First-principles data

Q: What does strained cells' levels (r2SCAN, without spin-orbit coupling) give for calcium iodide (#164)?
A: The deformation potential constant for holes is 1.7 eV.